Simulation summary

When a F$_\text{O}$ center in a sheet of tin monoxide (5.56% F) is calculated with PBEsol, the height between the outermost atoms is 2.494 Å, the mean distance from the doped site to its 4 nearest neighbours is 2.390 Å and the change in area per atom is -0.401 %. When a neutral V$_\text{Se}$ center in a sheet of platinum diselenide (36-atom cell) is calculated with PBEsol, the height between the outermost atoms is 2.627 Å, the mean outward shift of the defect site's first shell of neighbours is -0.023 Å and the largest shift of a host atom is 0.077 Å. When an As$_\text{Te}$ center in a sheet of HfSeTe (25% As) is calculated with PBEsol, the height between the outermost atoms is 3.444 Å, the mean distance from the doped site to its 3 nearest neighbours is 2.658 Å and the change in area per atom is -2.967 %. When a Ta$_\text{Nb}$ center in a sheet of NbSSe (under +1% of biaxial strain in its plane, 25% Ta) is calculated with PBE, the height between the outermost atoms is 3.302 Å, the mean distance from the doped site to its 6 nearest neighbours is 2.551 Å and the change in area per atom is 0.000 %. When a neutral V$_\text{Se}$ center in a sheet of gallium selenide (36-atom cell) is calculated with PBEsol, the height between the outermost atoms is 4.894 Å, the mean outward shift of the defect site's first shell of neighbours is -0.305 Å and the largest shift of a host atom is 0.345 Å. We ran PBEsol on a neutral Pd-on-Se antisite (next to 3 Ta) in a sheet of PdTa2Se5 (32-atom cell) and found that its height between the outermost atoms is 4.846 Å, its mean outward shift of the defect site's first shell of neighbours is 0.019 Å and its largest shift of a host atom is 0.170 Å. We ran PBE on a neutral Se$_\text{Ge}$ center (site 1 of 2) in a sheet of AsGeSe (24-atom cell) and found that its height between the outermost atoms is 3.804 Å, its mean outward shift of the defect site's first shell of neighbours is 0.008 Å and its largest shift of a host atom is 0.648 Å. We ran PBEsol on a neutral V$_\text{Ba}$ center in a sheet of barium tetrafluorostannate (24-atom cell) and found that its height between the outermost atoms is 9.080 Å, its mean outward shift of the defect site's first shell of neighbours is 0.378 Å and its largest shift of a host atom is 1.080 Å. We ran PBE on a Sb$_\text{Te}$ center (site 2 of 2) in a sheet of Ge$_{4}$SeTe$_{3}$ (8.33% Sb) (remark: doubtful: the k-mesh, or the interpolation on it, may be too coarse) and found that its height between the outermost atoms is 3.278 Å, its mean distance from the doped site to its 5 nearest neighbours is 2.939 Å and its change in area per atom is -1.537 %. We ran PBE on a neutral V$_\text{P}$ center in a sheet of manganese phosphorus trisulfide (30-atom cell) (remark: not the ground state) and found that its height between the outermost atoms is 3.535 Å, its mean outward shift of the defect site's first shell of neighbours is -0.365 Å and its largest shift of a host atom is 1.068 Å. We ran PBE on an I$_\text{Te}$ center in a sheet of indium monotelluride (12.5% I) and found that its height between the outermost atoms is 5.670 Å, its mean distance from the doped site to its 3 nearest neighbours is 3.085 Å and its change in area per atom is 2.444 %. When a Cl$_\text{S}$ center in a sheet of molybdenum disulfide (4.17% Cl) is calculated with r2SCAN, the height between the outermost atoms is 3.193 Å, the mean distance from the doped site to its 3 nearest neighbours is 2.503 Å and the change in area per atom is 0.929 %. We ran PBEsol on an As$_\text{Te}$ center (site 3 of 3) in a sheet of Al$_{2}$SeTe (16.7% As) and found that its height between the outermost atoms is 5.292 Å, its mean distance from the doped site to its 3 nearest neighbours is 2.415 Å and its change in area per atom is -0.045 %. We ran PBE on a neutral Te-on-Ge antisite in a sheet of GaGeTe (24-atom cell) and found that its height between the outermost atoms is 8.727 Å, its mean outward shift of the defect site's first shell of neighbours is 0.302 Å and its largest shift of a host atom is 0.326 Å. When a neutral Br$_\text{S}$ center (site 2 of 2) in a sheet of Br$_{2}$CoCrS$_{2}$ (36-atom cell) is calculated with PBEsol, the height between the outermost atoms is 5.549 Å, the mean outward shift of the defect site's first shell of neighbours is 0.085 Å and the largest shift of a host atom is 0.201 Å. When a neutral Te$_\text{Sc}$ center in a sheet of GeSbScTe$_{4}$ (28-atom cell) is calculated with PBEsol, the height between the outermost atoms is 10.62 Å, the mean outward shift of the defect site's first shell of neighbours is -0.017 Å and the largest shift of a host atom is 1.147 Å. We ran PBEsol on a neutral V$_\text{I}$ center in a sheet of magnesium iodide (36-atom cell) and found that its height between the outermost atoms is 3.455 Å, its mean outward shift of the defect site's first shell of neighbours is -0.059 Å and its largest shift of a host atom is 0.137 Å. When a neutral V$_\text{Se}$ center in a sheet of SSeTi (36-atom cell) is calculated with PBEsol, the height between the outermost atoms is 3.144 Å, the mean outward shift of the defect site's first shell of neighbours is 0.330 Å and the largest shift of a host atom is 0.335 Å. We ran PBEsol on a neutral Te-on-Se antisite in a sheet of Sb2SeTe2 (35-atom cell) and found that its height between the outermost atoms is 7.509 Å, its mean outward shift of the defect site's first shell of neighbours is 0.034 Å and its largest shift of a host atom is 0.051 Å. When a neutral Te$_\text{Se}$ center (6-fold site) in a sheet of SSb$_{4}$Se$_{2}$Te$_{3}$ (20-atom cell) is calculated with PBEsol, the height between the outermost atoms is 7.312 Å, the mean outward shift of the defect site's first shell of neighbours is 0.092 Å and the largest shift of a host atom is 0.198 Å. When a neutral V$_\text{Se}$ center (next to 3 Sn) in a sheet of HfS$_{4}$Se$_{2}$Sn$_{2}$ (27-atom cell) is calculated with PBE, the height between the outermost atoms is 3.535 Å, the mean outward shift of the defect site's first shell of neighbours is 0.201 Å and the largest shift of a host atom is 0.531 Å. When an As$_\text{Pb}$ center (next to 1 C) in a sheet of C$_{3}$Pb$_{3}$Si$_{2}$ (8.33% As) is calculated with PBE, the height between the outermost atoms is 11.98 Å, the mean distance from the doped site to its nearest neighbour is 2.078 Å and the change in area per atom is -0.644 %. We ran PBEsol on a neutral V$_\text{Ge}$ center in a sheet of GST124 (28-atom cell) and found that its height between the outermost atoms is 10.81 Å, its mean outward shift of the defect site's first shell of neighbours is -0.289 Å and its largest shift of a host atom is 0.299 Å. When Sn substituting for Ti in a sheet of TiCl3 (25% Sn) is calculated with PBE, the height between the outermost atoms is 2.967 Å, the mean distance from the doped site to its 6 nearest neighbours is 2.805 Å and the change in area per atom is 13.50 %. We ran r2SCAN on a P$_\text{Te}$ center in a sheet of platinum ditelluride (12.5% P) and found that its height between the outermost atoms is 2.829 Å, its mean distance from the doped site to its 3 nearest neighbours is 2.397 Å and its change in area per atom is -1.414 %. We ran PBEsol on a neutral V$_\text{S}$ center in a sheet of Hf$_{3}$S$_{2}$Se$_{2}$Te$_{2}$ (27-atom cell) and found that its height between the outermost atoms is 3.919 Å, its mean outward shift of the defect site's first shell of neighbours is 0.356 Å and its largest shift of a host atom is 0.387 Å. We ran PBE on an As$_\text{Se}$ center in a sheet of iron selenide (25% As) and found that its height between the outermost atoms is 2.889 Å and its mean distance from the doped site to its 4 nearest neighbours is 2.326 Å. When a neutral Te$_\text{Ga}$ center (site 2 of 3) in a sheet of gallium telluride (36-atom cell) is calculated with PBEsol, the height between the outermost atoms is 5.708 Å, the mean outward shift of the defect site's first shell of neighbours is 0.355 Å and the largest shift of a host atom is 0.827 Å. We ran PBE on a neutral Mo vacancy in a sheet of TaMoSe4 (36-atom cell) and found that its height between the outermost atoms is 3.664 Å, its mean outward shift of the defect site's first shell of neighbours is 0.004 Å and its largest shift of a host atom is 0.242 Å. When a neutral V$_\text{Se}$ center in a sheet of titanium diselenide (36-atom cell) is calculated with PBEsol, the height between the outermost atoms is 3.298 Å, the mean outward shift of the defect site's first shell of neighbours is 0.374 Å and the largest shift of a host atom is 0.375 Å. When an As$_\text{Se}$ center (site 2 of 3) in a sheet of antimony selenide (8.33% As) is calculated with PBEsol, the height between the outermost atoms is 6.035 Å, the mean distance from the doped site to its 3 nearest neighbours is 2.705 Å and the change in area per atom is -0.917 %.